PBEsol gives Ga3NiPt2Ti3 (P-62m) a density of states within about 0.2 eV of the Fermi energy of 0.637 states/eV per atom.

BEEF-vdW gives NiPt2Y2 (Immm) (remark: doubtful: the average over energy may be far from the value at the Fermi level itself, and can even change the other way) a density of states within about 0.2 eV of the Fermi energy of 0.897 states/eV per atom.